{"formula": "interface of InAs with In₀.₅₆₂₅Al₀.₄₃₇₅As, strained to InAs (001)", "xc": "HSE06+SOC", "conduction band offset (second layer relative to the first layer) [eV]": 0.546, "valence band offset (first layer relative to the second layer) [eV]": 0.090, "calculated band gap Eg of the first layer [eV]": 0.300, "calculated band gap Eg of the second layer [eV]": 0.936}
{"formula": "Co(0001) on thortveitite-type Sc₂Si₂O₇(110)", "xc": "r2SCAN+rVV10", "interlayer distance at the interface [Å]": 1.99}
{"formula": "interface of β-Al₀.₇₅In₀.₅Ga₀.₇₅O₃ with β-Al₀.₇₅Ga₁.₂₅O₃, strained to β-Ga₂O₃ (010)", "xc": "a dielectric-dependent hybrid+SOC", "remark": "this method failed a lab check: barrier for holes", "valence band offset (first layer relative to the second layer) [eV]": 0.031}
{"formula": "Ti/InAlP₂(110) Schottky junction", "xc": "r2SCAN", "specific interfacial energy [J/m²]": -1.36}
{"formula": "ScPt/3C-SiC(110) Schottky junction", "xc": "r2SCAN", "specific interfacial energy [J/m²]": 1.32}
{"formula": "rhombohedral Ga₂O₃(0001) covered by orthorhombic GeS(100)", "xc": "r2SCAN+rVV10", "ideal work of separation [J/m²]": 0.71, "shortest nearest-neighbour distance across the interface [Å]": 1.95, "dipole potential step across the interface [eV]": -0.21}
{"formula": "R-3c Ga2O3(0001) on F-43m InAs(111)A", "xc": "r2SCAN+rVV10", "ideal work of separation [J/m²]": 0.97, "shortest nearest-neighbour distance across the interface [Å]": 2.35, "dipole potential step across the interface [eV]": 0.06}
{"formula": "Y on ZnO(10-10)", "xc": "r2SCAN", "specific interfacial energy [J/m²]": -9.73}
{"formula": "I-42d AgAlSe2(110) on I-42d AgInS2(110), fit 3", "xc": "r2SCAN+rVV10 with HSE06 band edges", "remark": "this method missed its lab check", "valence band offset (film relative to the substrate) [eV]": 0.12, "conduction band offset (film relative to the substrate) [eV]": 0.98}
{"formula": "interface of Al₀.₇₅Ga₀.₂₅As with Al₀.₁₂₅Ga₀.₈₇₅As, strained to GaAs (001)", "xc": "HSE06+SOC", "conduction band offset (second layer relative to the first layer) [eV]": -0.161, "valence band offset (first layer relative to the second layer) [eV]": -0.361, "calculated band gap Eg of the first layer [eV]": 1.961, "calculated band gap Eg of the second layer [eV]": 1.439}
{"formula": "cubic Pd₃Sn(111) covered by tetragonal W₅Si₃(101)", "xc": "r2SCAN+rVV10", "ideal work of separation [J/m²]": 3.40, "shortest nearest-neighbour distance across the interface [Å]": 2.40, "contact potential across the interface [eV]": -0.07}
{"formula": "rhombohedral NaHF₂(01-12) covered by tetragonal TiGa₃(001)", "xc": "r2SCAN+rVV10", "shortest nearest-neighbour distance across the interface [Å]": 2.11, "dipole potential step across the interface [eV]": 2.48}